| Compound | Space group | Theory | Result | observed |
|---|---|---|---|---|
| V4O7F5 | P1, triclinic | r²SCAN+U | ρ 3.40 g/cc; energy above the convex hull of competing phases 6 meV atom⁻¹ | - |
| PbSc2Te4 | C2/m, monoclinic | r²SCAN+rVV10 | ρ 5.87 g/cc; energy above the convex hull of competing phases 35 meV atom⁻¹; atomization energy per atom 4.21 eV/atom | - |
| ZrSn4O10 | P-1, triclinic | r2SCAN | ρ 6.55 g/cc; energy above the convex hull of competing phases 28 meV atom⁻¹; atomization energy per atom 5.36 eV/atom | - |
| LiTi3O6 | Cm, monoclinic | r2SCAN | ρ 4.00 g/cc; energy above the convex hull of competing phases 13 meV atom⁻¹; atomization energy per atom 6.42 eV/atom; DOS at the Fermi level 0.33 per eV per atom | - |
| Y2Ge | Cmcm, orthorhombic | PBEsol | ρ 5.45 g/cc; energy above the convex hull of competing phases 78 meV atom⁻¹; DOS at the Fermi level 0.49 per eV per atom | - |
| Li2BaPbO4 | I-42m, tetragonal | r2SCAN | ρ 6.03 g/cc; energy above the convex hull of competing phases 48 meV atom⁻¹; atomization energy per atom 4.30 eV/atom | - |
| As2OSe2 | P-1, triclinic | r²SCAN+rVV10 | ρ 4.90 g/cc; energy above the convex hull of competing phases 79 meV atom⁻¹; atomization energy per atom 3.32 eV/atom | - |
| CdAlSbSe | R3m, rhombohedral | r2SCAN | ρ 4.88 g/cc; energy above the convex hull of competing phases -26 meV atom⁻¹; atomization energy per atom 2.98 eV/atom | - |
| Hf3Zr2N4 | C2/m, monoclinic | r2SCAN | ρ 10.90 g/cc; energy above the convex hull of competing phases 44 meV atom⁻¹; atomization energy per atom 7.24 eV/atom; DOS at the Fermi level 0.33 per eV per atom | - |
| YS2 | P21/c, monoclinic | r2SCAN | ρ 4.19 g/cc; energy above the convex hull of competing phases 19 meV atom⁻¹; atomization energy per atom 5.32 eV/atom | YS2 (phase not stated): density 4.35 g/cm³ (x-ray) |
| CuCdGaS3 | Cc, monoclinic | r²SCAN+rVV10 | ρ 4.64 g/cc; energy above the convex hull of competing phases 22 meV atom⁻¹; atomization energy per atom 3.67 eV/atom | - |
| La2CoC | Immm, orthorhombic | r2SCAN | ρ 5.85 g/cc; energy above the convex hull of competing phases 5 meV atom⁻¹; atomization energy per atom 5.24 eV/atom; DOS at the Fermi level 0.77 per eV per atom | - |